* aluminium nitride in P6₃mc, interstitial Be at the threading screw (c-type) dislocation, Burgers vector b = [0001], ξ ∥ [0001], most stable core structure found, defect spacing of 10.0 Å along the dislocation line: r2SCAN meta-GGA shortest interatomic distance to Be at the core in charge state 0 1.58 Å, Löwdin charge on Be at the dislocation core in charge state 0 1.60 e, distance of the lowest-energy site from the dislocation core centre, charge state 0 1.1 Å, excess Voronoi volume of its most stable site in the clean dislocation core, for charge state 0 1.7 %
* indium monophosphide in F-43m, Be_i at the In-terminated core of the 30° Shockley partial, Burgers vector 1/6⟨112⟩, line along ⟨110⟩, glide plane (111), core structure: glide set, with its core atoms paired along the line, one defect per 16.7 Å of line: r2SCAN meta-GGA dNN(Be), bulk, q = +2 2.22 Å, q_Löwdin(Be), bulk, defect charge +2 1.46 e
* boron monoarsenide in F-43m, Be_i at the As-terminated core of the 90° Shockley partial, Burgers vector 1/6⟨112⟩, line along ⟨110⟩, glide plane (111), core structure: glide set, with the double-period reconstruction, one defect per 13.5 Å of line: r2SCAN meta-GGA dNN(Be), bulk, q = +2 2.07 Å, q_Löwdin(Be), bulk, defect charge +2 1.60 e